Computed values

Co₂FeO₄ (iron cobaltite) (space group Imma, no. 74) by r2SCAN+U -> pressure derivative of the band gap -11.4 meV/GPa, calculated dE_g/d ln V 2.13 eV, calculated V(∂Eg^dir/∂V) 1.58 eV, d(log moment)/d(log volume) 0.87, hydrostatic bulk modulus 186 GPa
Sc₂Cr₄Si₃C₃ (space group C2/c, no. 15) by r²SCAN -> E_form -0.42 eV per atom
YbPdTl (space group P-62m) by r²SCAN -> total DOS at the Fermi energy calculated with SOC 1.55 per eV per atom
Sr₃Ga₂Ge₃ (space group Cmcm, no. 63) by r²SCAN -> maximum ρλ over the transport axes 113 ×10⁻¹⁶ Ω m²